First-principles data

| Crystal | Symmetry | System | Functional | Remark | Relative energy vs. P-43m ordering [meV per atom] |
|---|---|---|---|---|---|
| Hg3ZnS4 | P-43m | P-42m order | DFT-r2SCAN | - | 0.000 |
| ScB3N4 | Amm2 | Ima2 order | DFT-r2SCAN | doubtful: a label or description may not fit the structure that was computed | -236.8 |
| Cu3SbS4 | Amm2 | Ima2 order | BLYP | doubtful: it includes the strain energy of another functional's geometry | 65.28 |
| Zn3HgS4 | Amm2 | ordered, space group Ima2 | DFT (LDA) | doubtful: it includes the strain energy of another functional's geometry | 9.558 |